vdW-DF run on TiReSe₄ (space group #10), on the lattice of TiMnSe4 finished: density of electronic states g(E) within roughly 0.2 eV on either side of the Fermi level = 0.595 states/eV per atom
r2SCAN run on Cu₂Ag₆In (space group #71) finished: density of electronic states g(E) within roughly 0.2 eV on either side of the Fermi level = 0.269 states/eV per atom
r2SCAN run on Tl2AsBi (space group I-42d), -1.2% biaxial strain in the (110) plane finished: density of electronic states g(E) within roughly 0.2 eV on either side of the Fermi level = 0.126 states/eV per atom, elastic strain energy = 2.113 meV/atom, mean in-plane stress (negative in compression) = -0.769 GPa
r2SCAN run on BaCuAg2In (space group I4mm), -1.5% uniaxial strain along [001] finished: density of electronic states g(E) within roughly 0.2 eV on either side of the Fermi level = 0.414 states/eV per atom, elastic strain energy = 0.670 meV/atom, applied uniaxial stress (σ > 0 for tension) = -0.643 GPa
BLYP run on AlBSb₂ (space group #160), +2.25% biaxial strain in the (10-10) plane finished: density of electronic states g(E) within roughly 0.2 eV on either side of the Fermi level = 0.025 states/eV per atom
TM run on Zr2ScN (space group P63/mmc) finished: density of electronic states g(E) within roughly 0.2 eV on either side of the Fermi level = 1.045 states/eV per atom
MS-B86bl run on Sr₂TaO₄ (space group #139), -1.5% uniaxial strain along [100] finished: density of electronic states g(E) within roughly 0.2 eV on either side of the Fermi level = 0.379 states/eV per atom, elastic strain energy = 2.962 meV/atom, applied uniaxial stress (σ > 0 for tension) = -3.937 GPa
BLYP run on Pd₂BiTe (space group #187), +2.4% uniaxial strain along [1-100], other dimensions held finished: density of electronic states g(E) within roughly 0.2 eV on either side of the Fermi level = 0.526 states/eV per atom, avg. Fermi velocity vF = 5.674 10⁵ m/s
WC run on YSc2InP (space group P4/mmm) finished: density of electronic states g(E) within roughly 0.2 eV on either side of the Fermi level = 0.466 states/eV per atom
PBEsol run on ordered La₃In₀.₅Ga₀.₅ (space group #187) finished: density of electronic states g(E) within roughly 0.2 eV on either side of the Fermi level = 1.223 states/eV per atom
HISS run on Ti4MoGeSi2 (space group Imm2) finished: density of electronic states g(E) within roughly 0.2 eV on either side of the Fermi level = 0.439 states/eV per atom
r2SCAN run on YbScRh₂Te₂ (space group #115) (remark: doubtful: two programs disagree under PBEsol) finished: density of electronic states g(E) within roughly 0.2 eV on either side of the Fermi level = 0.535 states/eV per atom
HSE06 run on Sr₂Pd₄ZnSi₃ (space group #115) finished: density of electronic states g(E) within roughly 0.2 eV on either side of the Fermi level = 0.411 states/eV per atom
PBEsol run on ordered Zr₀.₅Ti₀.₅N (space group #12), -4.5% uniaxial strain along [100], other dimensions held finished: density of electronic states g(E) within roughly 0.2 eV on either side of the Fermi level = 0.359 states/eV per atom, elastic strain energy = 33.55 meV/atom, applied uniaxial stress (σ > 0 for tension) = -22.80 GPa
r2SCAN run on Zn6SnSiNF (space group F-43m) (remark: doubtful) finished: density of electronic states g(E) within roughly 0.2 eV on either side of the Fermi level = 0.248 states/eV per atom
LDA run on Ta₂W₅ (space group #166) finished: density of electronic states g(E) within roughly 0.2 eV on either side of the Fermi level = 0.382 states/eV per atom
PBEsol run on ordered In₀.₇₅Ga₀.₂₅N (space group #221) finished: density of electronic states g(E) within roughly 0.2 eV on either side of the Fermi level = 0.225 states/eV per atom, shear modulus (VRH average) = 107.2 GPa, Young's modulus (Voigt–Reuss–Hill average) = 269.7 GPa, C11 = 290.5 GPa, C12 = 133.8 GPa, C44 = 132.2 GPa
PBEsol run on W₂RuPt (space group #123) (remark: doubtful) finished: density of electronic states g(E) within roughly 0.2 eV on either side of the Fermi level = 0.477 states/eV per atom
LDA run on USn (space group #166), +2.4% uniaxial strain along [0001], other dimensions held finished: density of electronic states g(E) within roughly 0.2 eV on either side of the Fermi level = 2.437 states/eV per atom, spin polarization near the Fermi level = 39.91 %, largest local spin magnetic moment μ_spin = 1.643 μB, elastic strain energy = 8.088 meV/atom, applied uniaxial stress (σ > 0 for tension) = 4.714 GPa
r2SCAN run on ordered AuCd₀.₅Zn₀.₅ (space group #123) finished: density of electronic states g(E) within roughly 0.2 eV on either side of the Fermi level = 0.235 states/eV per atom, avg. Fermi velocity vF = 12.23 10⁵ m/s
PBEsol+D3 run on Al2GaP2As (space group I4mm) finished: density of electronic states g(E) within roughly 0.2 eV on either side of the Fermi level = 0.435 states/eV per atom
SCAN+rVV10 run on NaTiS2 (space group P-3m1), at 10 GPa finished: density of electronic states g(E) within roughly 0.2 eV on either side of the Fermi level = 0.487 states/eV per atom, avg. Fermi velocity vF = 3.822 10⁵ m/s
HSE06 run on Co₄AgRu₅ (space group #123), on the lattice of Co4AgAl5 finished: density of electronic states g(E) within roughly 0.2 eV on either side of the Fermi level = 0.422 states/eV per atom, spin polarization near the Fermi level = -53.53 %, largest local spin magnetic moment μ_spin = 2.368 μB
revTPSS run on TaWMo2C4 (space group P3m1), +1% biaxial strain in the (0001) plane finished: density of electronic states g(E) within roughly 0.2 eV on either side of the Fermi level = 0.348 states/eV per atom